Calculated properties

MnCoP (space group P-62m) by GGA-PBEsol => average DOS within approximately ±0.2 eV of the Fermi level 0.643 states/eV per atom, near-EF spin polarization -16.31 %, G_Hill 117.4 GPa, Young's modulus (Voigt–Reuss–Hill average) 298.9 GPa, single-crystal elastic constant C11 374.1 GPa, single-crystal elastic constant C12 151.2 GPa